Simulation summary

Crystal & Symmetry & Case & Method & Remark & Result \\
\hline
strontium metasilicate & Pna21 & - & hybrid DFT (HSE06) & - & theoretical smallest direct gap 6.039 eV \\
Ge3Se4 (010) & C2/m & 7.4 Å film & hybrid DFT (HSE06) & - & theoretical smallest direct gap 0.922 eV \\
InTaO4 & C2/m & - & HSEsol & - & theoretical smallest direct gap 5.652 eV \\
AgHg2AlS4 (silver mercury aluminum sulfide) & I-42m & (100) face, 11.5 Å film & hybrid DFT (HSE06) & - & theoretical smallest direct gap 2.302 eV \\
Ga5NPAs3 & Cm & (010) surface, 3.8 Å film & HSEsol & - & theoretical smallest direct gap 2.792 eV \\
lithium aluminum telluride (110) & I-42d & 20.2 Å film & TASK & - & theoretical smallest direct gap 3.332 eV \\
Sc2Te3 & Fddd & (100) surface, 8.1 Å film & hybrid DFT (HSE06) & - & theoretical smallest direct gap 1.247 eV \\
Pb7S5Se2 (110) & P-1 & 8.2 Å film & hybrid DFT (HSE06) & - & theoretical smallest direct gap 1.759 eV \\
BiAgSF2 (110) & Cmcm & 11.0 Å film & r2SCAN+D3(BJ) & doubtful: the cells may differ in a second way, such as a distortion that only some of them made, so their differences needn't come from the stated change & theoretical smallest direct gap 2.846 eV \\
ordered In0.4Al0.6N (100) & C2 & 3.6 Å film & HISS & - & theoretical smallest direct gap 1.143 eV \\
Cs2PbF6 (cesium lead fluoride) & P-3m1 & (11-20) face, 6.4 Å film & HSEsol & - & theoretical smallest direct gap 5.957 eV \\
YScO4 (yttrium scandium oxide) & Cm & (010) face, 3.5 Å film & hybrid DFT (HSE06) & - & theoretical smallest direct gap 4.279 eV \\
CoPS & P21/c & (010) surface, 13.4 Å film & hybrid DFT (HSE06) & - & theoretical smallest direct gap 1.003 eV \\
K2TlVSe4 (potassium thallium vanadium selenide) & I-42m & (100) face, 7.8 Å film & HSE12 & - & theoretical smallest direct gap 2.734 eV \\
ScInS2 (scandium indium sulfide) & P63/mmc & (11-20) face, 7.3 Å film & hybrid DFT (HSE06) & - & theoretical smallest direct gap 2.070 eV \\
Zr2Hf3S5Se5 & Cm & 2D sheet, 1 layer & sX-LDA & - & theoretical smallest direct gap 1.129 eV \\
Ga3P2As & Cc & (010) surface, 11.7 Å film & HISS & - & theoretical smallest direct gap 2.608 eV \\
LaSeCl (100) & Pnma & 15.0 Å film & HISS & - & theoretical smallest direct gap 2.468 eV \\
Ba2MgF6 & I4/mmm & (100) surface, 6.0 Å film & hybrid DFT (HSE06) & - & theoretical smallest direct gap 7.944 eV \\
AlYCO (11-20) & R-3m & 6.9 Å film & HSEsol & - & theoretical smallest direct gap 2.179 eV \\
Al4InN2P3 & R3m & - & hybrid DFT (HSE06) & - & theoretical smallest direct gap 0.590 eV; hole mass (harmonic mean over directions) 0.349 m_e \\
Sb6S4Te5 & C2/m & 2D sheet, 1 layer & HSE06+D3 & - & theoretical smallest direct gap 1.200 eV \\
Al2GeS & I-42d & (110) surface, 7.9 Å film & GW (G0W0 from r2SCAN) & - & theoretical smallest direct gap 1.970 eV \\
SnZnS2 (tin zinc sulfide) & P63mc & 2D sheet, 1 layer & DFT-LDA & - & theoretical smallest direct gap 1.124 eV \\